Within DFT-r2SCAN, monoclinic CuSbBr4 (No. 10) (remark: doubtful) is found to have an electron band mass of 0.34 mₑ.
Within rigid-ion Morse (force field), monoclinic MgZnZr2O6 (No. 8) (remark: without LO-TO splitting) is found to have a highest phonon wavenumber at q = 0 (without LO–TO splitting) of 817 1/cm.
Within PBE+D3, In2AlAs3 (P3m1) is found to have a computed minimum direct energy gap of 0.163 eV.
Within PET-MAD-S 1.6 (machine-learned potential), orthorhombic La2BiSb3 (No. 39) (biaxial ε∥ = -1%, (001) plane) is found to have an average volume per atom of 31.0 Å^3/atom.
tetragonal FeCoNiAl (No. 99) ([100]–[001] shear strain: +1.5%) was studied in MACE-MPA-0 (machine-learned potential), where its E_strain equals 0.994 meV/atom and its τ_shear equals 1.792 GPa.
hexagonal Y2Fe3Co4C3 (No. 191) was studied in DFT-PBE, where its unit cell dimension a equals 4.997 Å and its unit cell dimension c equals 12.58 Å.
orthorhombic Ba3Ti2SnO9 (No. 25) was studied in DFT-PBE, where its average volume per atom equals 13.9 Å^3/atom.
PbZnSeTe (P3m1) was studied in PET-OMat-S (machine-learned potential), where its ΔHf equals -0.42 eV/atom.